When an O atom (bonded to 1 In, 2 Ga and 1 Zn; 2.76 Å from the defect) at an O vacancy holding one H (charge -1; as H on metal; the missing O was bonded to 2 In and 1 Ga; nearest metals In at 1.9 Å, Ga at 2.1 Å, In at 2.3 Å, Zn at 2.7 Å and Zn at 3.2 Å) in In-Ga-Zn oxide (amorphous, 2:1:1 metal atomic ratio) is calculated with r²SCAN (remark: such values missed their lab check; a learned potential made the glass; it may ionize in a larger cell; metals trap two of the electrons, and in HSE06 such forms are almost never as stable as charge +1), the oxygen-17 quadrupolar coupling C_Q is -2.73 MHz and the electric-field-gradient (EFG) asymmetry η is 0.74. When the band of the bend of SiH bonded to three Si (2 modes per cell) at the reacting site after the step Si2H6(g) → Si2H5* + H* (at the two atoms of one dimer (bare Si and bare Si)) on silicon (001) (clean, 2x1 reconstruction) (cell covering 2.4 square nanometres) is calculated with GGA-PBEsol (remark: not checked against measurements; the product may have lower forms; rough, from few k-points), the infrared band strength per cell, summed over the two in-plane axes is 530 km/mol.